## an extra Au atom in amorphous HfSiO4, charge -1, mean over cells' lowest sites
r2SCAN results
remark: this method missed its lab check; a learned potential made the glass
first-neighbour distance of the Au atom: 2.66 Å

## GaAs (space group F-43m, cubic), Au_Ga at the perfect screw dislocation, Burgers vector 1/2⟨110⟩, line along ⟨110⟩, core structure: glide set, reconstructed with a double period, one defect per 16.0 Å of line
r2SCAN results
shortest interatomic distance to Au at the core in charge state 0: 2.50 Å
Löwdin atomic charge of Au at the dislocation core (defect charge state 0): 0.68 e
separation between the most favourable binding site and the centre of the dislocation core in charge state 0: 2.8 Å
ΔV/V (Voronoi) of its most favorable site in the clean core (q = 0): 5.6 %